{"compound": "InGaZnO4 in the amorphous state", "system": "O atom (bonded to 2 In and 1 Ga; to 2 In, 1 Ga and 1 Zn without the defect; 2.77 Å from the defect) at interstitial H (charge +1; as a hydroxyl; nearest metals Ga at 2.5 Å, In at 2.6 Å, In at 2.7 Å, In at 2.9 Å and Ga at 2.9 Å)", "method": "LAK on r2SCAN geometries", "remark": "such values missed their lab check; a learned potential made the glass; includes a lasting rearrangement of the glass", "C_Q(¹⁷O) [MHz]": 4.04}
{"compound": "monoclinic HfO2", "space_group": "P21/c", "system": "Si on Hf's site next to interstitial O, charge +1, spin 1/2, about C1 symmetry, nucleus: Si with 6 O at 1.72 to 1.88 Å, part of the defect, 1.83 Å from the atom with the most spin", "method": "HSE06", "remark": "the isotropic part lacks core polarization", "²⁹Si HFC Axx (principal value of smallest magnitude) [MHz]": 15.8, "intermediate-magnitude principal value of the ²⁹Si hyperfine tensor [MHz]": 17.0, "largest-magnitude principal value of the ²⁹Si hyperfine tensor [MHz]": 17.3}
{"compound": "bare Ru(0001)", "system": "reaction Ru(EtCp)(NC4H4) → Ru(EtCp)* + NC4H4* (Ru(EtCp)(NC4H4) = (ethylcyclopentadienyl)(pyrrolyl)ruthenium) at a full inhibitor layer of acetylacetone (enol) (bound by Hacac → C5H7O2* + ½ H2; 2.5 per nm²), less one molecule per cell,, 1.57 nm² cell, gas at 10 Pa", "method": "transition-state theory on rev-vdW-DF2//r2SCAN+rVV10", "remark": "not checked against measurements; the inhibitors move aside, over an unknown barrier; with estimated vibrations", "Arrhenius activation energy Ea with the adsorbed state as initial state, T = 250 °C [eV]": 0.40, "log10(k/s⁻¹) from the adsorbed state at 250 °C": 9.2, "log10 of the reverse rate constant in s⁻¹ at 250 °C": 7.8, "log10 of the site-normalised forward rate (s⁻¹) at 250 °C, reverse step neglected": 4.2}
{"compound": "NH2-terminated α-cristobalite SiO2(101) (4.9 NH2/nm²)", "system": "reaction BuSH → SBu* + H* (by S-H scission, opening one of the surface's Si-O bonds; BuSH = butanethiol), 1.63 nm² periodic slab model", "method": "optB88-vdW//r2SCAN+rVV10", "remark": "not checked against measurements; the slab has a lower form; the surface is metastable, as it has a lower form", "reaction energy before product desorption, relative to the separated reactants [eV]": 1.10}
{"compound": "hydrogen-passivated Si(100)-2×1 surface with a single H on every dimer atom", "system": "F atom (bonded to Si of the surface; one of 2 alike) of reacted SF6 (split into F4S (with no bond to the surface) and 2 × F (on Si)), 0.85 nm⁻² coverage", "method": "r2SCAN ΔSCF on r2SCAN+rVV10 geometries", "remark": "not checked against measurements; other products may be lower", "F 1s core-electron binding energy shift (ΔCEBE) relative to F bound to S in an isolated SF6 molecule [eV]": -4.12, "initial-state component of the F 1s binding energy shift with respect to F bound to S in gaseous SF6 [eV]": -1.77, "F 1s final-state shift (screening part only) vs. S-bonded F in SF6(g) [eV]": -2.35}
{"compound": "breakdown of Al(CH3)3 already adsorbed on molybdenum (321) into Al(CH3)2* and CH3*", "method": "optB88-vdW//rev-vdW-DF2", "remark": "the same calculation in rev-vdW-DF2 missed its lab check; no saddle was found on the path", "barrier along the proposed path, relative to the adsorbed reactant [eV]": 0.04, "apparent activation energy along the proposed path, relative to the reactant in the gas phase [eV]": -2.33}